Calculated properties

According to r2SCAN ΔSCF on r2SCAN+rVV10 geometries, a Mo atom (in C6H16MoN3; bonded to 3 N, and to O of the surface) of the adsorbed product of the step O-Mo(NtBu)2(NMe2)* → O-Mo(NtBu)(NMe2)(NH)* + Me2C=CH2 (earlier: Mo(NtBu)2(NMe2)2 binds at O-H and loses NMe2 as HNMe2) on α-cristobalite SiO2(101) with 4.9 single silanols per nm² (coverage 0.61 per nm²) (remark: its lab check passed, but had no case like this; its calibration, in a metal, may not carry over; the product may have lower forms; less sure for a transition metal in a compound) has a binding energy E_b of the molybdenum 3d5/2 level with respect to the vacuum level of the surface without adsorbates (calibrated to one measured line) of 236.56 eV.

At the LAK with a full core hole on r2SCAN geometries level, an O atom (neighbours Zn at 1.91 Å (which has 4 O), Zn at 1.96 Å (4 O), In at 2.09 Å (5 O)) in a-InGaZnO4 at a low density of 4.75 g/cm³ (no defects, quench #2, broadening = 1 eV, energy calibrated to expt. ZnO peak) (remark: such values missed their lab check; a learned potential made the glass) shows a X-ray absorption onset E_onset at the O K edge (0.25 Mb criterion) of 531.23 eV, a center of gravity of the O K-edge absorption from 528 to 548 eV of 538.34 eV, an E_peak (O K-edge XAS, peak 1 of 2) of 534.5 eV and an O K-edge absorption peak energy (2nd of 2 peaks) of 540.2 eV.